Relaxed structures from a DFT study of interstitial H in amorphous In-Hf oxide (In:Hf = 5:1)

They can include metastable forms and reference structures, such as a clean host or a free molecule. Learned potentials proposed many of the starting structures, and made any amorphous part.

A periodic cell (HHf10In50O95, charge +1), relaxed in r2SCAN:
156
Lattice="12.6403 0 0 0 12.6403 0 0 0 12.6403" pbc="T T T"
O 3.666 9.503 0.016
O 4.821 12.334 0.002
In 3.515 6.956 0.101
O 11.991 9.482 0.114
O 0.026 4.371 0.245
O 2.926 4.869 0.226
In 1.444 9.594 0.172
O 5.46 5.963 0.271
O 8.019 5.962 0.258
O 1.787 11.779 0.293
O 9.249 9.018 0.389
In 12.577 0.143 0.607
In 0.028 6.564 0.701
Hf 7.483 9.948 0.688
In 9.542 7.101 1.173
In 10.597 10.408 1.317
O 7.16 0.94 1.476
In 8.87 2.34 1.631
O 6.975 8.104 1.617
In 4.072 11.016 1.561
O 10.433 3.946 1.862
Hf 6.767 5.699 1.919
O 6.203 10.872 2.005
O 12.594 1.574 2.076
O 5.078 4.191 2.096
O 2.102 3.031 2.161
O 3.427 6.917 2.21
O 1.483 9.43 2.244
O 8.754 10.963 2.161
In 12.54 3.623 2.326
O 11.384 7.416 2.251
O 11.888 11.659 2.421
O 7.665 3.868 2.494
O 0.864 5.537 2.477
In 3.07 4.874 2.575
O 8.672 6.235 2.933
O 3.056 12.111 3.079
Hf 7.433 12.169 3.115
O 9.436 1.02 3.171
O 4.158 9.613 3.232
H 0.786 6.11 3.299
In 5.906 8.636 3.271
In 2.345 1.477 3.531
In 6.032 3.008 3.531
In 1.014 11.018 3.495
In 2.568 8.225 3.588
In 11.567 0.879 3.695
O 6.113 6.537 3.675
In 9.736 4.459 3.787
O 7.023 1.317 4.284
O 11.639 3.171 4.269
Hf 11.54 7.834 4.255
O 4.277 2.071 4.425
O 9.737 8.823 4.384
O 0.907 0.224 4.544
O 0.867 7.16 4.458
O 5.873 11.595 4.537
O 12.139 9.854 4.596
O 2.978 4.852 4.716
In 8.372 7.27 4.745
O 10.465 6.126 4.928
In 3.884 10.996 4.942
O 2.132 9.864 5.02
In 10.287 10.813 5.048
O 8.382 11.614 4.965
O 6.858 8.689 5.114
O 8.693 3.354 5.193
O 5.655 4.232 5.264
In 8.961 1.256 5.354
O 1.8 2.55 5.405
O 3.734 7.51 5.388
O 10.825 0.255 5.507
In 5.571 0.745 5.721
In 5.378 6.277 5.669
Hf 3.74 3.416 6.031
In 2.032 6.205 6.036
In 12.503 3.142 6.196
In 7.022 10.429 6.279
O 7.492 6.09 6.371
O 11.622 7.946 6.417
O 3.763 12.572 6.43
In 0.586 9.598 6.503
In 7.319 3.925 6.6
In 1.786 0.74 6.684
O 4.848 10.193 6.772
O 5.894 2.37 7.019
In 11.176 5.963 6.983
O 10.75 3.949 7.137
O 0.568 5.035 7.053
O 10.744 10.721 7.071
O 3.899 5.111 7.281
O 1.781 7.864 7.333
In 3.816 8.538 7.288
O 1.459 11.396 7.264
O 6.572 12.242 7.334
O 8.992 1.172 7.467
O 3.057 2.371 7.585
O 0.09 1.649 7.697
O 8.17 9.235 7.749
O 5.377 7.197 7.838
In 10.461 8.902 7.976
In 10.545 12.486 8.132
O 9.703 6.797 8.23
In 7.521 7.161 8.266
In 4.763 11.744 8.393
In 7.082 1.296 8.537
O 0.032 9.347 8.514
O 7.862 3.406 8.581
In 9.974 3.234 8.887
Hf 4.397 5.848 9.218
In 0.754 4.871 9.252
O 3.178 8.877 9.267
In 1.487 11.203 9.285
O 2.406 6.185 9.505
O 12.295 6.651 9.527
Hf 1.249 8.018 9.467
O 5.93 10.275 9.492
O 5.148 0.871 9.591
In 3.598 2.349 9.56
O 2.016 0.66 9.748
O 10.626 1.394 9.663
O 9.428 11.454 9.748
O 12.24 12.102 9.694
Hf 0.125 1.636 9.827
O 6.552 5.742 9.753
In 7.983 9.957 9.879
O 11.821 3.611 10.016
O 1.676 3.223 10.083
O 10.383 8.921 10.058
O 3.516 11.212 10.147
O 4.613 4.111 10.202
O 8.104 7.827 10.229
In 10.172 6.825 10.348
O 7.688 1.309 10.55
O 9.365 4.637 10.527
In 7.34 3.948 10.564
Hf 4.536 9.472 10.743
O 1.049 9.712 10.724
O 4.571 7.349 10.821
In 11.526 10.405 10.859
In 9.48 0.395 11.208
In 3.058 0.111 11.568
In 6.703 7.059 11.577
O 6.384 9.208 11.793
O 0.362 1.605 11.855
O 3.486 2.151 11.925
In 10.761 4.006 12.043
O 7.696 11.696 12.09
Hf 6.507 0.703 12.209
O 6.5 2.904 12.165
O 1.522 7.469 12.242
In 1.69 3.226 12.31
O 10.835 6.278 12.281
O 10.862 11.91 12.348
O 9.745 2.18 12.417
In 4.726 3.885 12.497

A periodic cell (HHf10In50O95, charge +1), relaxed in HSE06:
156
Lattice="12.6403 0 0 0 12.6403 0 0 0 12.6403" pbc="T T T"
O 3.659 9.557 0.012
O 4.804 12.363 0.005
In 3.504 6.907 0.126
O 11.997 9.538 0.109
O 0.016 4.366 0.247
In 1.443 9.598 0.162
O 1.747 11.787 0.245
O 2.916 4.824 0.251
O 5.458 5.941 0.277
O 8.01 5.995 0.277
O 9.252 9.017 0.428
In 12.567 0.151 0.576
In 0.02 6.538 0.725
Hf 7.48 9.951 0.702
In 9.549 7.099 1.186
In 10.586 10.442 1.301
O 7.159 0.975 1.481
In 8.888 2.356 1.646
O 6.948 8.123 1.628
In 4.103 11.018 1.564
O 10.416 3.977 1.893
Hf 6.762 5.7 1.93
O 12.34 1.62 1.953
O 6.212 10.903 2.002
O 5.057 4.163 2.106
O 2.042 2.984 2.225
O 3.404 6.873 2.224
O 1.516 9.453 2.234
O 8.754 10.971 2.158
In 12.523 3.612 2.334
O 11.386 7.404 2.26
O 11.903 11.651 2.397
O 7.651 3.872 2.493
O 0.852 5.512 2.49
In 3.05 4.828 2.588
O 8.663 6.248 2.951
O 3.094 12.107 3.073
Hf 7.45 12.191 3.116
O 9.404 1.014 3.167
O 4.181 9.601 3.229
H 0.788 6.093 3.299
In 5.914 8.62 3.295
In 6.04 3.008 3.538
In 1.019 11.022 3.475
In 2.407 1.461 3.579
In 2.581 8.231 3.566
In 11.561 0.865 3.656
O 6.103 6.532 3.683
In 9.746 4.471 3.807
O 7.026 1.326 4.303
O 11.659 3.168 4.282
Hf 11.552 7.84 4.267
O 4.303 2.074 4.444
O 0.887 7.17 4.444
O 9.756 8.821 4.409
O 0.902 0.246 4.453
O 5.883 11.603 4.544
O 12.15 9.865 4.614
O 2.976 4.834 4.726
In 8.388 7.276 4.758
O 10.47 6.129 4.937
In 3.902 11 4.928
O 2.151 9.88 4.993
O 8.383 11.603 4.962
O 6.888 8.694 5.11
In 10.289 10.813 5.062
O 8.723 3.351 5.206
In 8.976 1.248 5.348
O 5.672 4.226 5.278
O 1.829 2.523 5.443
O 3.756 7.499 5.388
O 10.824 0.238 5.453
In 5.589 0.738 5.735
In 5.388 6.261 5.674
Hf 3.758 3.42 6.046
In 2.042 6.213 6.013
In 12.523 3.146 6.189
In 7.025 10.432 6.272
O 7.499 6.085 6.378
O 11.637 7.937 6.418
O 3.775 12.569 6.413
In 0.635 9.611 6.473
In 7.342 3.915 6.6
In 1.827 0.763 6.737
O 4.85 10.192 6.763
O 5.941 2.361 7.016
O 0.581 5.044 7.033
In 11.183 5.966 6.986
O 10.661 10.729 7.09
O 10.784 3.959 7.164
O 3.914 5.116 7.285
O 1.813 7.874 7.3
In 3.853 8.527 7.28
O 1.461 11.423 7.261
O 6.568 12.227 7.346
O 8.974 1.137 7.452
O 3.109 2.366 7.603
O 0.129 1.69 7.698
O 5.394 7.188 7.85
O 8.15 9.224 7.755
In 10.481 8.896 7.966
O 9.713 6.807 8.229
In 10.462 12.448 8.186
In 7.532 7.158 8.274
In 4.764 11.737 8.395
In 7.077 1.29 8.54
O 0.06 9.366 8.456
O 7.883 3.403 8.588
In 9.988 3.248 8.896
In 0.751 4.866 9.225
Hf 4.391 5.858 9.231
O 3.201 8.848 9.252
In 1.461 11.2 9.277
Hf 1.257 8.018 9.405
O 2.392 6.185 9.492
O 12.304 6.646 9.493
O 5.912 10.275 9.503
O 5.13 0.87 9.56
In 3.599 2.352 9.578
O 1.998 0.648 9.744
O 10.608 1.392 9.655
O 12.213 12.085 9.686
Hf 0.116 1.629 9.81
O 6.549 5.748 9.781
O 9.388 11.434 9.79
In 7.95 9.943 9.857
O 11.821 3.611 10.02
O 10.433 8.91 10.036
O 1.667 3.227 10.06
O 3.496 11.204 10.124
O 4.577 4.127 10.209
O 8.113 7.828 10.234
In 10.189 6.837 10.346
O 7.672 1.274 10.546
O 9.374 4.649 10.526
In 7.359 3.966 10.562
O 1.046 9.676 10.696
Hf 4.519 9.467 10.751
O 4.55 7.343 10.863
In 11.521 10.406 10.869
In 9.461 0.408 11.222
In 3.05 0.1 11.557
In 6.699 7.068 11.591
O 0.364 1.611 11.829
O 6.386 9.204 11.792
O 3.46 2.148 11.907
In 10.766 4.008 12.036
O 6.484 2.912 12.119
O 7.686 11.707 12.124
Hf 6.507 0.706 12.225
In 1.666 3.231 12.263
O 10.836 6.284 12.281
O 1.526 7.463 12.334
O 10.846 11.931 12.332
O 9.698 2.225 12.406
In 4.719 3.872 12.497

A periodic cell (Hf10In50O95), relaxed in r2SCAN:
155
Lattice="12.6403 0 0 0 12.6403 0 0 0 12.6403" pbc="T T T"
O 3.668 9.5 0.001
In 3.516 6.946 0.086
O 11.989 9.543 0.106
O 0.013 4.304 0.183
O 2.915 4.866 0.189
In 1.435 9.577 0.16
O 5.471 5.949 0.257
O 8.028 5.975 0.267
O 1.796 11.768 0.302
O 9.239 9.018 0.398
In 12.575 0.134 0.613
Hf 7.469 9.944 0.699
In 0.095 6.475 0.777
In 9.575 7.093 1.165
In 10.588 10.41 1.328
O 7.134 0.95 1.477
In 4.054 11.012 1.548
In 8.859 2.348 1.634
O 6.936 8.113 1.611
O 10.415 3.957 1.856
Hf 6.759 5.702 1.919
O 12.499 1.623 2.02
O 6.191 10.895 1.993
O 2.14 2.967 2.11
O 5.028 4.216 2.109
O 3.469 6.931 2.195
O 11.385 7.471 2.229
O 1.494 9.451 2.23
O 8.742 10.96 2.162
In 12.554 3.667 2.332
O 11.889 11.667 2.419
O 7.634 3.869 2.476
O 0.859 5.506 2.482
In 2.947 4.905 2.568
O 8.679 6.235 2.927
O 3.072 12.112 3.081
Hf 7.425 12.176 3.111
O 9.414 1.009 3.158
O 4.15 9.61 3.219
In 5.874 8.604 3.283
In 2.37 1.474 3.527
In 6.001 3.011 3.51
In 1.012 11.019 3.5
In 2.547 8.209 3.56
In 11.561 0.897 3.676
O 6.137 6.526 3.689
In 9.754 4.461 3.789
Hf 11.595 7.797 4.226
O 7.015 1.327 4.279
O 11.625 3.145 4.272
O 4.28 2.061 4.437
O 9.771 8.808 4.389
O 0.905 0.244 4.51
O 5.878 11.597 4.537
O 0.897 7.343 4.598
O 12.142 9.858 4.591
O 2.998 4.852 4.726
In 8.392 7.278 4.736
O 10.501 6.112 4.918
In 3.896 10.993 4.932
O 2.153 9.88 5.002
In 10.293 10.799 5.045
O 8.383 11.613 4.959
O 6.877 8.699 5.099
O 8.703 3.347 5.182
In 8.964 1.245 5.342
O 5.666 4.218 5.263
O 1.806 2.55 5.402
O 3.762 7.51 5.382
O 10.827 0.246 5.484
In 5.577 0.744 5.72
In 5.384 6.258 5.676
Hf 3.745 3.415 6.035
In 2.021 6.208 5.999
In 12.503 3.142 6.186
In 7.034 10.425 6.279
O 7.507 6.085 6.365
O 11.597 7.947 6.431
O 3.768 12.568 6.432
In 0.623 9.522 6.46
In 7.331 3.917 6.589
In 1.785 0.734 6.677
O 4.856 10.186 6.766
O 5.9 2.366 7.021
O 0.58 5.026 7.048
In 11.19 5.966 6.99
O 10.749 3.953 7.132
O 10.674 10.727 7.082
O 1.439 11.384 7.221
O 3.941 5.094 7.294
In 3.838 8.523 7.286
O 6.575 12.236 7.331
O 1.813 7.831 7.352
O 8.988 1.171 7.459
O 3.057 2.369 7.583
O 0.086 1.643 7.682
O 5.396 7.191 7.848
O 8.16 9.222 7.761
In 10.464 8.9 7.976
In 10.527 12.482 8.14
O 9.708 6.78 8.246
In 7.54 7.145 8.273
In 4.753 11.743 8.382
In 7.078 1.294 8.533
O 0.069 9.345 8.482
O 7.865 3.406 8.576
In 9.976 3.237 8.885
Hf 4.411 5.837 9.222
In 1.467 11.179 9.241
In 0.769 4.858 9.252
O 3.19 8.862 9.266
O 2.421 6.17 9.522
O 12.306 6.639 9.499
Hf 1.258 8.008 9.469
O 5.923 10.284 9.485
O 5.145 0.864 9.578
In 3.602 2.345 9.558
O 2.013 0.641 9.701
O 10.615 1.389 9.666
O 12.228 12.093 9.67
Hf 0.126 1.628 9.811
O 6.566 5.74 9.759
O 9.418 11.441 9.771
In 7.967 9.948 9.889
O 11.825 3.597 9.989
O 1.679 3.203 10.079
O 10.423 8.909 10.053
O 3.5 11.201 10.126
O 4.639 4.098 10.197
O 8.128 7.822 10.238
In 10.2 6.821 10.359
O 7.671 1.318 10.546
O 9.36 4.63 10.531
In 7.329 3.932 10.563
Hf 4.535 9.473 10.736
O 1.045 9.707 10.711
O 4.588 7.351 10.822
In 11.511 10.428 10.864
In 9.458 0.4 11.216
In 3.029 0.098 11.544
In 6.717 7.059 11.578
O 0.41 1.539 11.824
O 6.405 9.216 11.77
O 3.497 2.132 11.903
In 10.744 4.005 12.049
O 7.683 11.708 12.097
Hf 6.486 0.701 12.211
O 6.49 2.901 12.174
O 1.515 7.461 12.244
In 1.695 3.186 12.327
O 10.877 6.273 12.288
O 9.709 2.189 12.409
O 10.841 11.932 12.357
In 4.716 3.877 12.528
O 4.802 12.323 12.619

A periodic cell (Hf10In50O95), relaxed in HSE06:
155
Lattice="12.6403 0 0 0 12.6403 0 0 0 12.6403" pbc="T T T"
In 3.506 6.9 0.112
In 1.434 9.584 0.149
O 11.993 9.587 0.098
O 0.002 4.306 0.179
O 2.91 4.827 0.208
O 5.471 5.929 0.266
O 8.02 6.007 0.285
O 1.752 11.781 0.25
O 9.243 9.015 0.435
In 12.566 0.148 0.587
Hf 7.466 9.943 0.714
In 0.085 6.455 0.808
In 9.579 7.09 1.181
In 10.577 10.444 1.304
O 7.145 0.972 1.474
In 8.877 2.362 1.646
O 6.918 8.128 1.635
In 4.085 11.016 1.554
O 12.298 1.651 1.927
O 10.399 3.976 1.888
Hf 6.758 5.699 1.93
O 6.199 10.925 1.987
O 5.001 4.186 2.116
O 2.083 2.926 2.161
O 3.445 6.896 2.211
O 11.384 7.453 2.245
O 1.524 9.481 2.218
O 8.744 10.966 2.158
In 12.543 3.643 2.33
O 11.897 11.662 2.393
O 7.612 3.865 2.463
O 0.847 5.467 2.49
In 2.923 4.869 2.582
O 8.674 6.235 2.948
O 3.107 12.11 3.073
Hf 7.44 12.194 3.11
O 9.39 1.006 3.155
O 4.173 9.6 3.219
In 5.875 8.579 3.311
In 6.004 3.011 3.515
In 2.555 8.225 3.538
In 1.009 11.026 3.481
In 11.558 0.884 3.646
In 2.417 1.458 3.562
O 6.13 6.513 3.703
In 9.779 4.466 3.814
Hf 11.597 7.803 4.242
O 7.016 1.333 4.288
O 11.646 3.135 4.284
O 0.899 0.26 4.429
O 9.78 8.8 4.424
O 4.3 2.063 4.455
O 5.885 11.604 4.542
O 0.914 7.362 4.576
O 12.146 9.869 4.604
O 2.988 4.839 4.742
In 8.398 7.276 4.747
O 10.508 6.112 4.933
In 3.908 11 4.92
O 2.164 9.902 4.979
O 8.383 11.601 4.955
O 6.899 8.7 5.098
In 10.29 10.798 5.057
O 8.728 3.343 5.191
In 8.975 1.237 5.335
O 5.679 4.208 5.272
O 10.822 0.228 5.435
O 1.83 2.52 5.434
O 3.783 7.499 5.385
In 5.594 0.737 5.73
In 5.388 6.237 5.689
Hf 3.758 3.42 6.044
In 2.02 6.226 5.97
In 12.523 3.146 6.18
In 7.032 10.427 6.269
O 7.508 6.078 6.377
O 11.615 7.938 6.436
In 0.658 9.546 6.434
O 3.782 12.567 6.42
In 7.351 3.906 6.587
In 1.826 0.757 6.728
O 4.855 10.186 6.759
O 5.951 2.353 7.014
O 0.593 5.036 7.027
In 11.195 5.969 6.998
O 10.616 10.731 7.095
O 10.78 3.962 7.155
O 1.448 11.413 7.223
O 3.977 5.094 7.298
O 1.84 7.848 7.317
In 3.87 8.514 7.279
O 6.573 12.22 7.341
O 8.972 1.137 7.442
O 3.103 2.369 7.6
O 0.122 1.68 7.682
O 8.145 9.216 7.765
O 5.412 7.191 7.866
In 10.48 8.896 7.965
O 9.716 6.79 8.25
In 10.457 12.449 8.184
In 7.548 7.147 8.282
O 0.092 9.365 8.432
In 4.757 11.736 8.383
In 7.077 1.285 8.532
O 7.885 3.402 8.583
In 9.989 3.251 8.892
In 0.767 4.856 9.226
Hf 4.408 5.846 9.233
In 1.448 11.181 9.238
O 3.211 8.837 9.253
Hf 1.266 8.01 9.405
O 5.13 0.865 9.546
O 2.409 6.171 9.5
O 12.315 6.635 9.468
O 5.91 10.286 9.503
In 3.605 2.351 9.575
O 1.997 0.633 9.706
O 10.601 1.389 9.653
O 12.206 12.079 9.663
Hf 0.119 1.625 9.796
O 6.566 5.749 9.787
O 9.39 11.424 9.8
In 7.94 9.942 9.869
O 11.826 3.599 9.987
O 10.468 8.9 10.031
O 1.671 3.21 10.057
O 3.486 11.195 10.105
O 4.609 4.113 10.201
O 8.132 7.832 10.244
In 10.216 6.835 10.361
O 7.661 1.273 10.539
O 9.368 4.639 10.531
In 7.344 3.95 10.559
Hf 4.519 9.467 10.746
O 1.045 9.672 10.684
O 4.564 7.344 10.865
In 11.51 10.427 10.866
In 9.45 0.412 11.223
In 3.027 0.088 11.536
In 6.712 7.066 11.592
O 0.395 1.558 11.805
O 6.394 9.204 11.783
O 3.469 2.132 11.889
In 10.749 4.006 12.039
O 6.473 2.902 12.123
O 7.677 11.703 12.119
Hf 6.493 0.697 12.221
In 1.672 3.195 12.282
O 10.873 6.278 12.29
O 1.521 7.457 12.341
O 10.831 11.949 12.337
O 9.67 2.227 12.398
In 4.713 3.861 12.534
O 3.657 9.559 12.637
O 4.79 12.352 12.623

A periodic cell (HHf10In50O95, charge -1), relaxed in r2SCAN:
156
Lattice="12.6403 0 0 0 12.6403 0 0 0 12.6403" pbc="T T T"
In 3.542 6.776 0.047
O 3.635 9.59 0.003
O 12.008 9.517 0.102
O 0.021 4.322 0.17
O 3.015 4.733 0.214
In 1.459 9.56 0.171
O 5.516 5.852 0.255
O 8.038 6.002 0.304
O 1.776 11.783 0.288
In 4.735 3.513 0.416
O 9.251 8.989 0.398
In 12.578 0.146 0.61
Hf 7.474 9.887 0.71
In 0.078 6.512 0.772
In 9.569 7.075 1.205
O 7.35 0.791 1.334
In 10.608 10.374 1.329
In 8.858 2.359 1.612
In 4.072 11.04 1.551
H 5.027 2.078 1.74
O 6.98 8.089 1.704
O 10.417 3.943 1.863
Hf 6.745 5.742 1.966
O 6.209 10.885 1.996
O 12.581 1.597 2.062
O 3.379 6.973 2.143
O 2.152 3.017 2.158
O 11.371 7.507 2.24
O 1.463 9.454 2.242
O 8.765 10.909 2.182
In 12.562 3.651 2.299
O 7.509 3.817 2.343
O 4.973 4.551 2.36
O 11.878 11.67 2.419
O 0.78 5.529 2.492
In 2.86 4.984 2.633
O 8.711 6.158 2.974
O 3.057 12.115 3.078
Hf 7.457 12.167 3.087
O 9.436 1.028 3.158
O 4.15 9.626 3.225
In 5.911 8.689 3.346
In 5.857 2.933 3.387
In 2.342 1.477 3.518
In 1.001 11.024 3.503
In 2.543 8.236 3.569
In 11.564 0.892 3.689
In 9.82 4.45 3.825
O 6.233 6.617 3.792
O 6.994 1.321 4.213
Hf 11.586 7.784 4.249
O 11.628 3.138 4.271
O 9.752 8.771 4.424
O 0.902 0.236 4.526
O 4.218 2.036 4.503
O 5.877 11.594 4.535
O 0.895 7.359 4.61
O 12.126 9.857 4.584
In 8.342 7.251 4.747
O 2.916 4.863 4.75
In 3.887 11.008 4.946
O 8.39 11.628 4.949
O 10.558 6.093 4.954
O 2.141 9.897 5.019
In 10.28 10.782 5.04
O 6.916 8.762 5.147
O 8.704 3.352 5.169
O 5.626 4.19 5.247
In 8.945 1.25 5.318
O 1.759 2.556 5.412
O 3.751 7.525 5.369
O 10.817 0.248 5.497
In 5.577 0.746 5.706
In 5.35 6.231 5.686
Hf 3.698 3.429 6.021
In 2.003 6.233 6.032
In 12.472 3.155 6.202
In 7.05 10.456 6.309
O 7.488 6.084 6.402
O 11.585 7.976 6.464
In 0.587 9.552 6.475
O 3.772 12.564 6.454
In 7.305 3.91 6.561
In 1.79 0.745 6.678
O 4.854 10.191 6.786
O 5.931 2.336 7.014
In 11.185 5.998 7.045
O 0.56 5.033 7.056
O 10.73 10.732 7.067
O 10.731 3.978 7.173
O 3.879 5.157 7.244
O 1.414 11.405 7.224
In 3.816 8.537 7.28
O 6.571 12.23 7.34
O 8.974 1.157 7.427
O 1.793 7.856 7.364
O 3.055 2.375 7.578
O 0.056 1.626 7.669
O 5.376 7.21 7.828
O 8.171 9.285 7.811
In 10.439 8.937 8.01
In 10.578 12.528 8.073
O 9.673 6.811 8.269
In 7.519 7.227 8.287
In 4.765 11.724 8.404
In 7.096 1.286 8.522
O 0.079 9.375 8.513
O 7.832 3.404 8.582
In 9.934 3.299 8.938
In 0.747 4.872 9.244
Hf 4.406 5.847 9.184
In 1.469 11.184 9.244
O 3.189 8.837 9.276
O 2.41 6.153 9.532
O 12.284 6.648 9.466
Hf 1.255 8.011 9.485
O 5.175 0.838 9.589
O 10.627 1.423 9.615
In 3.637 2.335 9.552
O 5.923 10.269 9.554
O 2.019 0.651 9.692
O 6.564 5.847 9.739
O 9.528 11.438 9.741
O 12.25 12.123 9.694
Hf 0.132 1.638 9.802
O 4.798 4.045 9.902
O 1.68 3.212 10.03
O 11.81 3.627 10.016
In 7.974 10.051 9.985
O 10.459 8.892 10.081
O 3.492 11.189 10.111
O 8.105 7.91 10.282
In 10.138 6.835 10.386
O 7.72 1.174 10.52
In 7.106 3.97 10.498
O 9.271 4.646 10.559
O 1.061 9.706 10.727
O 4.553 7.318 10.842
Hf 4.514 9.445 10.779
In 11.534 10.43 10.858
In 9.552 0.413 11.179
In 3.04 0.08 11.537
In 6.711 7.033 11.6
O 0.374 1.569 11.818
O 3.464 2.12 11.845
O 6.29 9.126 11.898
In 10.727 4.028 12.038
O 7.676 11.497 11.955
Hf 6.543 0.612 12.142
O 6.427 2.794 12.073
In 1.692 3.219 12.24
O 1.543 7.421 12.23
O 10.87 6.275 12.296
O 9.777 2.176 12.407
O 10.854 11.915 12.366
O 4.827 12.306 12.59

A periodic cell (HHf10In50O95, charge -1), relaxed in HSE06:
156
Lattice="12.6403 0 0 0 12.6403 0 0 0 12.6403" pbc="T T T"
In 3.54 6.727 0.084
O 12.002 9.576 0.094
O 0.021 4.322 0.168
O 3.024 4.681 0.244
In 1.448 9.559 0.157
O 1.736 11.79 0.239
O 5.52 5.849 0.274
O 8.035 6.035 0.328
In 4.737 3.46 0.437
O 9.246 8.983 0.445
In 12.572 0.155 0.582
Hf 7.455 9.874 0.735
In 0.076 6.484 0.806
In 9.582 7.07 1.224
O 7.362 0.808 1.316
In 10.584 10.419 1.301
In 4.093 11.044 1.55
In 8.876 2.373 1.617
H 5.013 2.058 1.73
O 6.951 8.098 1.74
O 10.404 3.966 1.896
O 12.364 1.634 1.954
Hf 6.746 5.737 1.975
O 6.207 10.922 1.985
O 2.094 2.97 2.219
O 3.375 6.935 2.173
O 1.487 9.479 2.227
O 8.755 10.921 2.171
In 12.552 3.635 2.3
O 7.495 3.809 2.325
O 11.378 7.476 2.259
O 4.965 4.524 2.373
O 11.882 11.665 2.391
O 0.785 5.49 2.501
In 2.851 4.942 2.648
O 8.712 6.157 2.999
O 3.092 12.113 3.07
Hf 7.463 12.184 3.082
O 9.408 1.027 3.152
O 4.163 9.62 3.221
In 5.882 2.951 3.418
In 5.883 8.64 3.383
In 2.543 8.248 3.546
In 0.994 11.03 3.48
In 2.402 1.46 3.563
In 11.557 0.881 3.653
O 6.236 6.592 3.815
In 9.851 4.458 3.856
O 6.992 1.326 4.219
O 11.647 3.133 4.286
Hf 11.584 7.787 4.268
O 0.893 0.256 4.435
O 4.25 2.049 4.516
O 9.755 8.763 4.452
O 5.879 11.601 4.543
O 0.907 7.376 4.596
O 12.125 9.869 4.593
O 2.909 4.85 4.76
In 8.339 7.249 4.757
In 3.895 11.016 4.932
O 8.386 11.614 4.939
O 10.578 6.091 4.977
O 2.147 9.918 4.991
In 10.276 10.782 5.048
O 8.725 3.346 5.177
O 6.922 8.756 5.15
In 8.956 1.241 5.308
O 5.64 4.189 5.281
O 10.812 0.229 5.442
O 1.791 2.527 5.448
O 3.777 7.521 5.365
In 5.593 0.738 5.718
In 5.362 6.222 5.711
Hf 3.71 3.441 6.032
In 2.012 6.246 6.004
In 12.492 3.166 6.195
In 7.045 10.456 6.299
O 7.495 6.081 6.421
In 0.617 9.574 6.443
O 3.783 12.566 6.435
O 11.595 7.982 6.472
In 7.337 3.905 6.57
In 1.832 0.774 6.737
O 4.845 10.194 6.78
O 6.002 2.316 7.005
O 0.581 5.04 7.032
In 11.206 6.015 7.071
O 10.668 10.738 7.078
O 10.764 4 7.202
O 3.885 5.176 7.239
O 1.417 11.439 7.213
O 1.818 7.869 7.325
In 3.842 8.53 7.269
O 8.958 1.108 7.406
O 6.566 12.207 7.352
O 3.116 2.376 7.596
O 0.101 1.68 7.671
O 5.389 7.21 7.843
O 8.152 9.288 7.823
In 10.428 8.936 7.997
In 10.504 12.489 8.123
O 9.671 6.826 8.274
In 7.527 7.241 8.306
In 4.766 11.713 8.407
In 7.103 1.27 8.521
O 0.117 9.406 8.458
O 7.857 3.393 8.598
In 9.954 3.336 8.954
In 0.754 4.864 9.211
Hf 4.401 5.867 9.194
In 1.444 11.179 9.229
O 3.207 8.803 9.261
O 12.289 6.635 9.398
Hf 1.257 8.013 9.416
O 2.397 6.152 9.518
O 5.167 0.833 9.562
O 10.617 1.434 9.593
In 3.654 2.341 9.569
O 5.901 10.261 9.573
O 2.005 0.641 9.678
O 12.227 12.115 9.683
Hf 0.134 1.637 9.783
O 6.569 5.871 9.769
O 9.51 11.424 9.783
O 4.802 4.06 9.873
O 1.685 3.219 10.009
O 11.821 3.632 10.022
In 7.934 10.067 10.002
O 10.528 8.875 10.051
O 3.468 11.176 10.084
O 8.117 7.936 10.302
In 10.14 6.851 10.39
O 7.714 1.116 10.515
In 7.095 3.984 10.484
O 9.283 4.672 10.557
O 1.054 9.666 10.7
Hf 4.489 9.431 10.788
O 4.522 7.302 10.881
In 11.524 10.438 10.859
In 9.561 0.454 11.178
In 3.027 0.066 11.519
In 6.71 7.041 11.62
O 0.379 1.578 11.793
O 3.442 2.109 11.824
O 6.261 9.103 11.921
O 6.403 2.788 12.025
In 10.738 4.045 12.03
O 7.637 11.459 11.96
Hf 6.542 0.592 12.144
In 1.679 3.225 12.198
O 10.874 6.284 12.296
O 1.555 7.409 12.333
O 10.838 11.947 12.347
O 9.742 2.229 12.388
O 3.614 9.641 12.636
O 4.805 12.326 12.583
